Relaxed structures from a DFT study of randomly placed Cr atoms on W sites in W (Im-3m); 25.0 per 100 lattice sites

They can include metastable forms, forms that only their symmetry keeps from distorting, and reference structures, such as a clean host or a free molecule. Many lattices were held, and may come from another functional. Learned potentials proposed many of the starting structures, and made any amorphous part.

A periodic cell (50 Cr and 150 W atoms), relaxed in PBEsol with the lattice free:
200
Lattice="-3.0817 -6.1522 -12.3057 3.0706 -12.2965 6.1517 -13.8518 -1.5453 4.6143" pbc="T T T"
Cr -4.608 -7.69 -10.741
W -6.143 -9.173 -9.24
Cr -3.074 -9.177 -9.221
W -6.149 -6.166 -9.219
W -3.066 -6.216 -9.202
W -1.518 -13.836 -7.679
W -7.688 -10.735 -7.663
W -4.617 -10.709 -7.669
W -1.541 -10.73 -7.68
W -16.921 -7.71 -7.679
W -13.881 -7.686 -7.7
Cr -10.78 -7.671 -7.705
W -7.67 -7.67 -7.665
Cr -1.558 -7.681 -7.696
W -4.607 -7.665 -7.634
W -4.62 -4.611 -7.582
W -9.236 -6.138 -6.151
W -6.164 -15.365 -6.116
W -3.108 -15.38 -6.142
W -12.31 -12.337 -6.134
W -9.247 -12.341 -6.083
W -6.161 -12.316 -6.093
W -3.086 -12.296 -6.109
Cr -15.427 -9.236 -6.121
W -12.329 -9.21 -6.144
W -9.245 -9.207 -6.149
Cr -6.133 -9.186 -6.14
W -3.086 -9.165 -6.138
W -12.307 -6.148 -6.143
Cr -6.096 -6.132 -6.121
Cr -3.122 -6.144 -6.116
Cr -4.604 -4.65 -4.658
W -1.593 -4.641 -4.658
W -7.728 -16.893 -4.588
W -4.643 -16.908 -4.605
W -1.553 -16.924 -4.596
W -13.824 -13.867 -4.624
Cr -10.741 -13.855 -4.577
Cr -4.642 -13.822 -4.567
W -1.571 -13.8 -4.585
W -10.785 -10.779 -4.575
W -7.693 -10.786 -4.59
W -4.609 -10.768 -4.576
W -1.534 -10.753 -4.574
W -13.892 -10.716 -4.585
W -13.863 -7.721 -4.56
W -10.813 -7.678 -4.565
W -7.642 -7.675 -4.647
W -1.569 -7.655 -4.617
Cr -4.592 -7.635 -4.641
W -7.622 -4.581 -4.631
Cr -7.737 -13.836 -4.546
W -6.094 -6.136 -3.151
W -9.241 -18.463 -3.08
W -6.19 -18.474 -3.079
W -12.284 -15.366 -3.097
Cr -9.22 -15.322 -3.067
W -6.185 -15.291 -3.061
Cr -9.207 -12.368 -3.079
W -12.301 -12.325 -3.068
W -3.069 -9.26 -3.05
Cr -12.328 -9.197 -3.056
W -9.259 -9.219 -3.061
W -6.11 -9.23 -3.096
Cr -0.006 -9.216 -3.069
Cr -3.097 -6.167 -3.142
Cr -6.158 -3.087 -3.112
W -3.115 -3.111 -3.137
W -0.025 -15.369 -3.034
W -3.128 -15.312 -3.036
W -6.123 -12.356 -3.046
Cr -3.11 -12.278 -2.999
W -0.046 -12.271 -3.045
W -15.412 -6.179 -3.03
Cr -12.294 -6.149 -3.029
W -9.278 -6.132 -3.049
W -13.837 -16.924 -1.554
W -10.756 -16.889 -1.558
W -10.703 -13.855 -1.573
Cr -7.712 -13.841 -1.574
W -10.781 -10.756 -1.556
W -7.683 -10.807 -1.56
W -13.815 -7.688 -1.565
W -7.703 -7.686 -1.554
W -4.575 -7.715 -1.573
W -1.533 -7.738 -1.581
W -7.717 -4.568 -1.553
W -4.632 -4.608 -1.604
W -1.553 -4.629 -1.583
W -1.532 -1.524 -1.561
W -7.733 -16.854 -1.535
W -4.598 -16.881 -1.505
Cr -13.841 -13.833 -1.525
Cr -4.603 -13.784 -1.538
W -1.626 -13.809 -1.49
Cr -4.547 -10.813 -1.516
Cr -1.607 -10.777 -1.525
W -13.858 -10.728 -1.548
Cr -10.827 -7.648 -1.539
W -13.765 -4.635 -1.535
Cr -10.822 -4.629 -1.542
Cr -12.288 -6.152 -0.061
W -12.315 -18.466 0.011
W -12.314 -15.361 -0.011
Cr -9.223 -15.365 -0.004
Cr -3.066 -15.378 0.013
Cr -0.043 -15.409 0.017
W -6.149 -15.33 -0.03
W -12.337 -12.294 0.004
W -9.214 -12.332 -0.028
W -6.085 -12.31 -0.044
Cr -3.112 -12.284 -0.046
W -0.033 -12.294 -0.003
W -6.101 -9.286 -0.018
Cr -3.083 -9.314 -0.046
W -0.008 -9.258 -0.044
W -12.298 -9.187 0.004
W -9.275 -9.203 0.006
W -9.328 -6.159 -0.042
W -3.073 -6.166 -0.038
W 0.019 -6.172 -0.038
W -6.169 -6.15 -0.027
Cr -9.265 -3.079 -0.028
W -6.21 -3.019 -0.013
W -3.089 -3.037 0.01
W -0.003 -3.033 0.03
W -10.807 -4.598 1.437
W -10.754 -13.87 1.542
W -7.712 -13.875 1.523
W -1.592 -13.899 1.49
W -4.573 -13.846 1.501
W 1.547 -13.834 1.528
W -7.699 -10.775 1.54
Cr -4.592 -10.793 1.484
W -1.596 -10.79 1.477
W -13.823 -7.708 1.51
Cr -10.799 -7.694 1.511
W -7.738 -7.713 1.539
W -4.608 -7.738 1.509
W -1.552 -7.729 1.504
W -13.827 -4.623 1.477
W -7.742 -4.577 1.498
W -4.632 -4.582 1.527
W -1.523 -4.572 1.547
Cr -7.712 -1.537 1.524
Cr -4.635 -1.522 1.538
W -10.734 -16.906 1.575
W -7.743 -16.889 1.575
W -10.793 -10.717 1.573
W -0.012 -12.29 3.049
Cr -12.302 -9.237 3.044
W -12.297 -6.179 3.021
W -9.273 -6.18 3.038
W -12.335 -3.05 3.028
W -9.23 -3.035 3.042
W -12.319 -15.397 3.112
Cr -9.224 -15.413 3.109
W -6.164 -15.374 3.106
W -12.338 -12.285 3.078
W -9.242 -12.325 3.103
W -6.137 -12.332 3.074
W -3.102 -12.317 3.057
W -6.168 -9.263 3.07
W -3.086 -9.281 3.057
W -0.001 -9.277 3.062
Cr -9.264 -9.242 3.079
W -6.173 -6.154 3.078
W -3.079 -6.146 3.078
W 0.005 -6.14 3.083
W -6.178 -3.012 3.056
W -7.727 -13.917 4.65
Cr -4.641 -13.857 4.619
W -1.585 -13.842 4.589
W -10.764 -10.775 4.631
W -7.748 -10.778 4.646
W -4.621 -10.792 4.618
Cr -1.551 -10.779 4.606
W 1.56 -10.787 4.582
W -10.764 -7.76 4.569
W -7.744 -7.737 4.636
W -4.632 -7.702 4.646
W -1.546 -7.705 4.634
W -10.797 -4.602 4.612
W -7.707 -4.601 4.614
W -10.749 -13.853 4.674
Cr -9.233 -15.385 6.119
Cr -12.295 -12.327 6.149
W -12.299 -9.264 6.131
Cr -9.236 -9.269 6.147
W -6.159 -12.358 6.156
Cr -9.265 -12.347 6.173
W -3.098 -12.332 6.156
W -0.026 -12.313 6.162
W -6.191 -9.208 6.224
W -12.322 -6.125 6.162
W -7.751 -13.841 7.642
Cr -10.759 -13.823 7.657
W -10.734 -10.838 7.651
W -7.735 -10.775 7.691
Cr -9.248 -12.313 9.19

A periodic cell (50 Cr and 150 W atoms), relaxed in PBEsol with the lattice free:
200
Lattice="0.0093 -6.1436 -12.3059 -12.3054 -6.1441 3.0861 -6.1564 12.3035 -6.1565" pbc="T T T"
Cr -7.662 4.581 -16.914
W -12.302 0.042 -15.38
W -9.238 0.087 -15.416
W -12.279 3.056 -15.387
W -9.204 3.069 -15.398
W -6.174 3.111 -15.418
W -6.144 6.099 -15.349
W -10.783 -1.493 -13.851
W -4.6 -1.514 -13.855
W -4.62 1.569 -13.88
Cr -4.624 4.627 -13.876
W -16.898 -1.555 -13.82
Cr -13.888 -1.517 -13.834
W -7.669 -1.482 -13.84
W -16.902 1.521 -13.825
W -13.832 1.536 -13.821
Cr -10.772 1.572 -13.828
W -7.692 1.574 -13.845
W -10.759 4.577 -13.8
Cr -7.684 4.617 -13.834
W -9.231 -3.051 -12.294
Cr -15.401 -3.034 -12.328
W -12.359 -3.043 -12.313
W -6.119 -3.031 -12.288
W -3.057 -3.034 -12.276
Cr -15.382 -0.015 -12.312
Cr -6.147 0.026 -12.289
W -3.09 -0.013 -12.286
W -12.306 0.054 -12.317
W -9.258 0.076 -12.301
W -15.37 3.094 -12.286
Cr -12.259 3.072 -12.264
W -9.264 3.106 -12.259
W -6.182 3.137 -12.339
W -9.188 6.118 -12.253
W -6.183 6.16 -12.284
W -6.199 9.238 -12.231
W -13.843 -7.674 -10.797
W -10.767 -7.682 -10.771
Cr -7.668 -7.711 -10.78
W -4.613 -7.74 -10.77
W -13.849 -4.591 -10.786
W -7.681 -4.614 -10.751
W -4.592 -4.612 -10.753
W -13.897 -1.516 -10.816
W -10.794 -1.506 -10.751
W -7.64 -1.461 -10.759
Cr -4.602 -1.507 -10.756
W -4.657 1.504 -10.775
W -13.804 1.577 -10.777
Cr -10.785 1.627 -10.758
W -7.706 1.579 -10.761
W -13.797 4.605 -10.751
Cr -7.712 4.638 -10.781
W -4.641 4.647 -10.782
W -10.803 -4.604 -10.749
W -1.515 -4.621 -10.746
Cr -1.533 -1.52 -10.734
W -16.924 1.539 -10.747
Cr -10.759 4.559 -10.744
Cr -7.667 7.714 -10.75
W -15.402 -3.048 -9.265
Cr -12.246 3.08 -9.269
Cr -9.287 3.091 -9.28
W -9.212 6.14 -9.265
W -6.157 6.235 -9.258
W -12.291 -9.22 -9.214
W -9.214 -9.229 -9.248
W -9.219 -6.158 -9.203
W -6.151 -6.173 -9.218
W -3.027 -6.194 -9.202
W -12.322 -6.143 -9.196
Cr -12.317 -3.062 -9.222
W -9.234 -3.058 -9.195
W -6.125 -3.031 -9.221
W -3.046 -3.019 -9.213
W -15.414 0.026 -9.25
Cr -6.138 0.017 -9.242
W -3.047 -0.041 -9.238
W -12.284 0.066 -9.242
W -9.255 0.075 -9.233
W -15.374 3.109 -9.191
W -6.185 3.109 -9.249
W -3.081 3.08 -9.221
W -12.297 6.131 -9.226
Cr -6.12 9.213 -9.215
Cr -10.774 1.585 -7.757
W -10.772 4.586 -7.767
W -7.675 -7.692 -7.651
W -13.82 -4.617 -7.675
W -13.839 -1.531 -7.712
W -10.77 -1.548 -7.684
W -7.667 -1.505 -7.673
W -4.601 -1.515 -7.678
Cr -1.527 -1.534 -7.671
W -7.684 1.543 -7.725
W -4.628 1.516 -7.689
Cr -16.957 1.583 -7.655
W -13.842 1.586 -7.713
Cr -13.843 4.635 -7.699
W -7.697 4.643 -7.728
Cr -10.76 7.682 -7.677
W -7.617 7.712 -7.676
Cr -4.666 7.734 -7.694
W -10.777 -7.644 -7.636
W -10.757 -4.619 -7.612
W -7.72 -4.61 -7.613
W -4.578 -4.601 -7.65
W -1.543 -4.589 -7.633
W -16.922 4.618 -7.639
W -4.624 4.702 -7.643
W -12.306 0.019 -6.166
W -9.231 0.001 -6.173
Cr -6.136 -0.003 -6.171
W -3.027 -0.041 -6.153
W -12.327 3.104 -6.22
W -9.243 3.076 -6.214
W -6.127 3.111 -6.154
W -12.286 6.187 -6.187
W -9.231 6.215 -6.168
Cr -6.134 6.202 -6.172
Cr -6.143 9.203 -6.167
W -12.335 -9.166 -6.113
W -6.145 -6.169 -6.097
Cr -12.289 -6.136 -6.119
Cr -9.228 -6.107 -6.094
W -12.273 -3.102 -6.119
Cr -9.23 -3.121 -6.108
W -6.156 -3.085 -6.125
Cr -3.029 -3.062 -6.125
W -15.435 0.065 -6.137
W -15.448 3.099 -6.139
W -3.061 3.131 -6.1
Cr -15.385 6.151 -6.148
W -9.205 9.176 -6.121
W -13.891 4.648 -4.652
W -7.664 4.672 -4.658
W -4.654 7.68 -4.7
W -10.772 -7.627 -4.613
W -13.789 -4.623 -4.596
Cr -10.728 -4.624 -4.63
Cr -7.713 -4.629 -4.608
W -4.576 -4.623 -4.599
W -10.77 -1.591 -4.599
W -7.688 -1.57 -4.624
W -4.578 -1.562 -4.635
Cr -1.511 -1.582 -4.614
W -13.856 -1.53 -4.563
W -13.903 1.543 -4.6
W -10.785 1.543 -4.633
W -7.665 1.526 -4.643
W -4.584 1.546 -4.617
Cr -16.933 4.598 -4.613
W -10.777 4.648 -4.645
Cr -4.586 4.644 -4.637
W -13.834 7.701 -4.649
Cr -10.768 7.709 -4.629
Cr -7.684 7.721 -4.645
W -12.298 -6.155 -3.08
W -9.199 -6.134 -3.088
Cr -12.305 -3.081 -3.067
W -9.22 -3.12 -3.1
W -3.006 -3.107 -3.098
Cr -15.427 0.01 -3.054
W -9.223 -0.035 -3.061
W -6.143 -0.033 -3.076
W -3.03 -0.032 -3.089
W -15.446 3.091 -3.096
W -12.361 3.102 -3.067
W -9.227 3.092 -3.09
W -6.111 3.108 -3.104
Cr -3.057 3.102 -3.101
W -18.426 6.102 -3.078
W -15.407 6.135 -3.099
W -3.088 6.118 -3.144
W -6.15 6.182 -3.134
W -6.15 -3.112 -3.045
W -12.36 -0.029 -3.035
W -13.819 -4.582 -1.531
W -10.751 -4.619 -1.534
W -7.673 -4.617 -1.515
W -10.803 -1.557 -1.535
Cr -7.677 -1.577 -1.514
W -4.613 -1.605 -1.516
W -1.464 -1.603 -1.531
Cr -13.87 -1.532 -1.524
W -13.905 1.532 -1.528
W -10.805 1.522 -1.517
W -7.682 1.526 -1.536
W -4.582 1.543 -1.549
W -1.519 1.535 -1.546
W -12.255 -6.179 0.035
W -12.312 -3.067 -0.01
W -9.197 -3.074 0.007
Cr -6.138 -3.098 0.007
W -6.178 -0.069 0.003
Cr -12.341 -0.003 -0.003
W -9.216 -0.041 0.009
W -3.044 -0.047 0.018
Cr -10.739 -4.644 1.532

A periodic cell (50 Cr and 150 W atoms), relaxed in PBEsol with the lattice free:
200
Lattice="0.0029 12.3123 6.1575 -0.0038 6.1539 -12.3107 -15.3673 -0.0009 -0.0052" pbc="T T T"
W -10.754 7.68 -10.798
W -7.676 7.692 -10.836
Cr -4.572 7.733 -10.821
W -1.579 7.715 -10.754
W -13.894 7.651 -10.749
W -9.264 6.082 -9.253
W -6.123 6.164 -9.275
W -6.07 9.232 -9.301
Cr -3.074 9.26 -9.278
W -12.304 6.12 -9.226
W -3.025 6.19 -9.232
Cr -0.022 6.169 -9.214
W -12.327 9.224 -9.205
W -9.229 9.228 -9.243
W -0.044 9.2 -9.179
W -12.32 12.294 -9.194
W -9.231 12.299 -9.223
Cr -1.535 13.881 -7.772
W -13.848 4.617 -7.724
Cr -10.769 4.566 -7.708
W -7.731 4.561 -7.709
W -4.588 4.605 -7.7
Cr -1.513 4.632 -7.718
Cr -13.874 7.696 -7.701
W -10.783 7.676 -7.702
W -7.68 7.681 -7.712
W -4.553 7.72 -7.743
Cr -1.501 7.697 -7.71
W -13.866 10.782 -7.664
Cr -10.786 10.774 -7.683
W -7.669 10.774 -7.7
W -4.544 10.785 -7.746
W -1.534 10.8 -7.737
W -13.887 13.838 -7.693
W -10.795 13.829 -7.655
W -7.658 13.874 -7.692
W -4.533 13.878 -7.731
W -12.3 6.131 -6.181
W -9.263 6.09 -6.16
W -6.142 6.135 -6.159
W -3.02 6.155 -6.191
W -0.014 6.19 -6.233
Cr -15.362 9.225 -6.183
W -3.026 9.241 -6.186
W -12.318 9.258 -6.178
W -9.245 9.252 -6.155
W -6.112 9.255 -6.151
W -15.362 12.344 -6.16
W -3.063 12.341 -6.168
W -6.115 15.413 -6.186
W -3.049 15.411 -6.224
W -0.037 15.39 -6.19
Cr -12.316 12.324 -6.119
W -9.255 12.306 -6.142
W -6.095 12.325 -6.127
W -12.319 15.365 -6.103
W -9.236 15.409 -6.128
W -12.299 18.443 -6.141
Cr -0.032 18.459 -6.145
W -13.838 4.624 -4.639
Cr -10.758 4.583 -4.637
W -7.694 4.55 -4.601
W -4.619 4.562 -4.588
W -1.522 4.626 -4.617
W -13.867 7.711 -4.644
W -10.761 7.702 -4.613
W -7.703 7.698 -4.6
W -4.584 7.704 -4.615
W -1.494 7.704 -4.618
W -13.812 10.833 -4.611
W -10.78 10.825 -4.587
W -7.709 10.78 -4.581
Cr -4.594 10.794 -4.616
W -1.511 10.778 -4.625
Cr -13.807 13.837 -4.583
Cr -4.592 13.846 -4.626
W -7.717 13.851 -4.583
W -1.526 13.864 -4.616
W -13.866 16.928 -4.606
Cr -10.763 16.888 -4.582
W -7.699 16.908 -4.63
W -4.591 16.934 -4.649
W -1.504 16.975 -4.623
W -10.783 13.823 -4.544
W -9.216 3.037 -3.107
Cr -6.16 2.992 -3.062
W -3.129 3.015 -3.051
W -12.242 3.092 -3.119
W -0.018 3.077 -3.077
W -12.285 6.131 -3.092
W -9.249 6.106 -3.079
W -6.137 6.122 -3.059
Cr -0.011 6.173 -3.076
W -3.055 9.24 -3.056
W -15.362 9.253 -3.052
W -12.309 9.287 -3.072
Cr -9.225 9.266 -3.075
W -6.137 9.25 -3.068
Cr -9.255 12.332 -3.058
W -6.133 12.31 -3.091
W -3.072 12.327 -3.084
Cr -12.298 12.358 -3.064
W -15.356 15.364 -3.058
Cr -9.274 15.356 -3.05
W -6.146 15.361 -3.09
W -3.034 15.386 -3.069
W -3.038 6.163 -3.032
W -15.297 12.359 -3.024
W -12.271 15.348 -3.049
Cr -7.641 1.536 -1.592
Cr -4.632 1.522 -1.554
W -10.713 1.565 -1.554
W -13.859 4.638 -1.558
Cr -10.751 4.598 -1.568
W -13.878 7.697 -1.552
W -10.755 7.714 -1.562
W -10.741 10.863 -1.584
Cr -13.816 13.83 -1.559
Cr -10.766 13.852 -1.556
W -13.852 1.524 -1.535
W -1.582 1.514 -1.503
W -7.683 4.532 -1.543
W -4.583 4.563 -1.493
W -1.577 4.638 -1.497
W -7.672 7.714 -1.535
W -4.578 7.689 -1.479
Cr -1.542 7.692 -1.499
Cr -13.831 10.835 -1.543
W -7.713 10.794 -1.533
W -4.614 10.757 -1.494
W -1.503 10.81 -1.499
W -7.767 13.819 -1.531
W -4.594 13.838 -1.525
Cr -1.502 13.851 -1.531
W -12.294 12.363 -0.085
W -0.01 15.358 -0.062
W -3.1 0.016 -0.035
W -6.086 3.018 -0.032
W -12.287 3.087 -0.023
Cr -9.199 3.062 -0.043
Cr -3.119 3.073 0.048
W -0.05 3.08 0.026
W -9.225 6.125 -0.029
W -6.091 6.125 0.019
W -12.31 6.15 -0.013
W -0.09 6.197 0.029
Cr -6.115 9.242 0.022
W -0.038 9.228 0.018
W -12.324 9.281 -0.03
W -9.208 9.264 -0.022
Cr -15.349 12.318 -0.033
Cr -9.239 12.348 -0.023
W -3.078 12.302 0.042
W -9.283 15.326 0.005
W -12.237 15.36 -0.043
W -3.047 15.363 -0.006
Cr -3.068 6.144 0.06
W -3.048 9.197 0.06
W -6.143 12.316 0.058
W -6.163 15.323 0.051
W -10.752 4.595 1.514
W -7.663 4.588 1.504
Cr -4.538 4.592 1.524
W -10.768 7.704 1.538
W -7.633 7.722 1.523
W -13.884 10.789 1.509
W -10.74 10.836 1.5
W -7.65 10.805 1.525
W -13.833 13.838 1.482
W -1.545 13.808 1.524
Cr -10.728 13.858 1.496
W -13.889 4.636 1.569
W -1.632 4.658 1.573
W -13.92 7.705 1.582
W -4.521 7.689 1.562
Cr -1.566 7.677 1.627
W -1.554 10.714 1.603
Cr -4.599 10.761 1.573
Cr -7.678 13.84 1.553
Cr -4.638 13.823 1.584
W -12.284 12.336 3.043
W -9.159 12.364 3.046
W -6.073 6.151 3.051
Cr -3.018 6.195 3.059
Cr -0.071 6.202 3.095
W -12.331 9.244 3.079
Cr -3.016 9.207 3.097
Cr -0.084 9.196 3.104
W -9.188 9.269 3.083
W -6.066 9.304 3.07
W -3.139 12.249 3.106
W -0.043 12.272 3.101
W -6.118 12.35 3.087
Cr -1.57 10.735 4.598
W -13.895 10.764 4.62
W -10.744 10.781 4.621
Cr -7.642 10.805 4.596
Cr -4.591 10.781 4.591
W -9.18 12.304 6.115
W -6.114 12.329 6.067
